Simulation summary

YAuTe2 (R-3m) / mTASK / mean electron mass: 0.27 m_e